PBEsol+DMFT gives Co3Pt2Ni3 (Pmmm) a largest lasting magnetic moment of any d shell in the paramagnetic regime of 1.422 μ_B, a maximum instantaneous local moment of a d shell of 1.830 μ_B and an effective mass enhancement of 3.224.
PBEsol+DMFT predicts that chlorine replacing oxygen in infinite-layer LaNiO2 (1 in 16) has a largest lasting magnetic moment of any d shell in the paramagnetic regime of 0.890 μ_B and a maximum instantaneous local moment of a d shell of 1.089 μ_B.
PBEsol+DMFT gives CaNi4O8 (R-3m) a largest lasting magnetic moment of any d shell in the paramagnetic regime of 1.770 μ_B and a maximum instantaneous local moment of a d shell of 1.838 μ_B.
PBEsol+DMFT gives the (110) surface of Ta2VFe (Fm-3m) (4.3 Å film) a largest lasting magnetic moment of any d shell in the paramagnetic regime of 0.814 μ_B, a maximum instantaneous local moment of a d shell of 2.047 μ_B and an effective mass enhancement of 1.502.
PBEsol+DMFT gives FeRh4ZnIn2 (P4/mmm) a largest lasting magnetic moment of any d shell in the paramagnetic regime of 3.042 μ_B and a maximum instantaneous local moment of a d shell of 3.157 μ_B.
PBEsol+DMFT gives GdMnSi (P4/nmm) a largest lasting magnetic moment of any d shell in the paramagnetic regime of 1.925 μ_B and a maximum instantaneous local moment of a d shell of 2.618 μ_B.
PBEsol+DMFT gives a (100) slab of CuNb2O6 (P-1) (7.3 Å film) (remark: not the ground state) a largest lasting magnetic moment of any d shell in the paramagnetic regime of 0.841 μ_B and a maximum instantaneous local moment of a d shell of 0.938 μ_B.
PBEsol+DMFT gives S substituting for I (site 1 of 2) in NbBr2I2 (Immm) (1 in 16) a largest lasting magnetic moment of any d shell in the paramagnetic regime of 0.378 μ_B and a maximum instantaneous local moment of a d shell of 1.661 μ_B.